trigonal HgAs2O6 (P-31m); r2SCANh; calculated minimum direct band gap: 3.29 eV; density: 7.25 g cm⁻³; formation energy ΔE_cp relative to the most competing phases: -57 meV/atom